{"compound": "Cl10Cu3K2Tl4", "space_group": "Pmm2, #25", "method": "DFT (r2SCAN)", "theoretical density [g/cm^3]": 4.91, "energy relative to the most stable decomposition products [meV/atom]": 30, "atomisation energy per atom [eV/atom]": 3.02, "DOS(EF) [per eV per atom]": 0.27}
{"compound": "Mn2Nb2O9", "space_group": "P1, #1", "method": "r²SCAN+U", "theoretical density [g/cm^3]": 5.08, "energy relative to the most stable decomposition products [meV/atom]": 38}
{"compound": "Rb3S4Ta", "space_group": "I-43m, #217", "method": "r²SCAN+rVV10", "theoretical density [g/cm^3]": 3.71, "energy relative to the most stable decomposition products [meV/atom]": 54, "atomisation energy per atom [eV/atom]": 4.34}
{"compound": "ThIr2Si2", "space_group": "P4/nmm", "method": "DFT (r2SCAN)", "theoretical density [g/cm^3]": 12.89, "energy relative to the most stable decomposition products [meV/atom]": -98, "atomisation energy per atom [eV/atom]": 7.07, "DOS(EF) [per eV per atom]": 0.53}